Computed values

PBEsol on HSE06 geometries predicts that a Sr_Ga center in β-gallium(III) oxide (space group C2/m) (charge +2, spin 3/2, on the Ga site with 6 O at a mean 2.00 Å, about Cs symmetry, nucleus: Ga with 4 O at 1.81 to 1.88 Å, 1.88 Å from the atom with the most spin, mean of 2 alike) (remark: a lower, rearranged state exists; a state with opposed spins is lower; the ground state is unsure) has a nuclear quadrupole coupling constant (NQCC) of gallium-69 of 19.4 MHz and a N↑ − N↓ in the atom's Voronoi cell of -0.001 electrons. LAK on r2SCAN geometries predicts that an O atom (bonded to 3 In; 2.52 Å from the defect) at an O vacancy holding one H (charge -1; as H on metal; the missing O was bonded to 4 In; nearest metals In at 1.7 Å, In at 2.4 Å, In at 2.5 Å, In at 2.5 Å and Zn at 2.8 Å) in amorphous In-Zn mixed oxide with a molar In-to-Zn ratio of 2:1 (remark: such values missed their lab check; a learned potential made the glass; it may ionize in a larger cell; metals trap two of the electrons, and in HSE06 such forms are almost never as stable as charge +1; includes a lasting rearrangement of the glass) has a nuclear quadrupole coupling constant C_Q of ¹⁷O of 3.25 MHz. PBEsol on HSE06 geometries predicts that a Zn_Y center in cubic yttria (space group Ia-3) (charge +1, spin 1, on the Y site with 6 O at a mean 2.28 Å, about C2 symmetry) (remark: a lower, rearranged state exists) has a total spin-up minus spin-down population of the O atoms of 2.04 electrons, a total spin-up minus spin-down population of the Y atoms of -0.04 electrons and a total spin-up minus spin-down population of the Zn atoms of 0.01 electrons. non-spin-polarized r2SCAN+rVV10//rev-vdW-DF2 in VASP gives the reaction AlI3* → AlI2* + I* on Ni2Al3(10-11) (remark: the same calculation in rev-vdW-DF2 missed its lab check; these minima needn't be the lowest) a forward activation energy from the local minimum immediately preceding the transition state of 0.323 eV and an ETS − E(local minimum just after the TS) of 0.191 eV.